Crystal  Space group  Case  Functional  Remark  Step formation energy β per unit length extrapolated to infinite terrace width from 5.8–13.4 Å wide terraces [meV/Å]
Ir  Fm-3m  [1-10]-oriented step edge on the (110) face, 1 ML high, unreconstructed  DFT (PBEsol)  the same calculation in r2SCAN+rVV10 missed its lab check; not converged with the slab's thickness or the k-mesh; the unreconstructed terrace may be unstable against steps  -45.8